Simulation summary

At the HSE level, the wurtzite CuH(11-20) surface (top layer CuH, then CuH, from the bulk band edges) shows an electron affinity of 3.5 eV. According to r2SCAN+U, the monoclinic FeSrP2O7(100) surface in #14 (top layer SrO, then PO, from the bulk band edges) has an electron affinity of 0.7 eV. At the HSE level, the tetragonal Al2InAg3Se6(110) surface in #82 (top layer Se, then Ag3Al3Se4, from the bulk band edges) shows an electron affinity of 4.5 eV. According to r²SCAN, the orthorhombic NiSe2(110) surface (top layer Se, then Se and 2 Ni, from the bulk band edges) has an electron affinity of 5.5 eV. According to r²SCAN, the orthorhombic Be2ZnS3(010) surface in #43 (top layer ZnBeS2, then S, from the bulk band edges) has an electron affinity of 2.9 eV. According to r2SCAN+rVV10, the tetragonal SnRb2Te5(110) surface in #140 (top layer half a layer of Rb, then Te, from the bulk band edges) has an electron affinity of 2.2 eV. At the HSE level, the (101) surface of Nb2RuPtSn2 in I-42d (ending in Pt over NbSn and Ru, from the bulk band edges) shows an electron affinity of 3.8 eV. At the r2SCAN+rVV10 level, the rhombohedral GdKS2(0001) surface in #166 (top layer half a layer of K, then S, from the bulk band edges) shows an electron affinity of -0.5 eV. According to HSE, the double perovskite WCoCa2O6(001) surface (top layer Ca2O2, then 2 O, from the bulk band edges) has an electron affinity of 1.2 eV. According to r2SCAN+rVV10, the orthorhombic SnSCNF(010) surface in #62 (top layer SnSCNF, then SnSCNF, from the bulk band edges) has an electron affinity of 2.7 eV. At the r²SCAN level, the monoclinic Pt2Sr3O6(111) surface in #15 (top layer Sr, then Sr and 2 O, from the bulk band edges) shows an electron affinity of 0.7 eV. According to r²SCAN, the triclinic LaBN2(001) surface in #2 (top layer LaN, then N, from the bulk band edges) has an electron affinity of 0.5 eV.